First-principles data

When CCl$_3$F$_3$Pb (C2/m) is calculated with HSE06+D3, the mean distance from the Pb site to its 4 nearest neighbours is 2.368 Å.